HSE run on SrLi2SiTe4 in I-42m finished: cell length a = 7.454 Å, c = 8.641 Å, mass per unit volume = 4.427 g/cm3, mean nearest-neighbour (NN) spacing = 2.705 Å, minimum distance from Sr to its nearest neighbors = 3.517 Å, maximum distance from Sr to its first-shell neighbors = 3.548 Å
r²SCAN run on MgBe2HgTe4 in P-42m finished: hole effective mass (harmonic mean over directions) = 0.259 m_0, highest Γ-point phonon frequency of the simulation cell = 444.3 cm^-1
GGA-PBEsol run on Ta2VCN2 in Cm (remark: doubtful) finished: orientationally averaged unscreened plasma frequency = 3.493 eV
r2SCAN+D3(BJ) run on In2Al2SSe3 in Cm finished: hole effective mass (harmonic mean over directions) = 0.418 m_0, highest Γ-point phonon frequency of the simulation cell = 387.6 cm^-1
r²SCAN run on ZnSiO3 in R-3c finished: electron band mass = 0.34 m_0
PET-MAD-S 1.6 (machine-learned potential) run on Al2Sn2Se3S in Fmm2 finished: atomic volume = 26 Å3/atom
PBEsol+DMFT run on Hg2MnZnS2Se2 in P1, +1.5% biaxial strain in the (001) plane finished: largest lasting magnetic moment of any d shell in the paramagnetic regime = 4.800 Bohr magnetons, largest instantaneous d-shell magnetic moment = 4.821 Bohr magnetons
GGA-PBEsol run on ZrRhPt in P6_3/mmc (remark: without LO-TO splitting) finished: highest-frequency Γ mode without LO–TO splitting = 200 cm^-1
GGA-PBEsol run on ordered Si0.25Ge0.75 in I-42d finished: atomic volume = 22 Å3/atom
PBEsol on HSE06 bands+SOC run on ordered AlP0.5As0.5 in I-42d finished: directionally averaged electron mobility at 300 K = 501.4 cm²/(V s), in-plane (basal) electron mobility at 300 K = 511.2 cm²/(V s), electron mobility parallel to c at 300 K = 481.7 cm²/(V s), orientation-averaged mobility of holes at 300 K = 143.2 cm²/(V s), μ_h,ab (300 K) = 141.9 cm²/(V s), hole mobility parallel to c at T = 300 K = 145.9 cm²/(V s)
HSE run on ordered Sn0.75Si0.25O2 in Cmmm finished: calculated lowest direct bandgap = 3.164 eV
WC run on Ru2Ti2CN in Pm (remark: doubtful: it includes the strain energy of another functional's geometry) finished: E_form = -0.7 eV/atom